Lu2Te3 (Fddd): theory against experiment

### Density
| source | value | notes |
|---|---|---|
| HSE06 | 7.251 g/cm³ | calculated |
| r²SCAN+rVV10 | 7.49 g/cm³ | calculated |
| r²SCAN+D4 | 7.41 g/cm³ | calculated |
| HSEsol | 7.56 g/cm³ | calculated |
| r2SCAN | 7.31 g/cm³ | calculated |
| measured | 7.8 g/cm³ | orthorhombic, 298 K |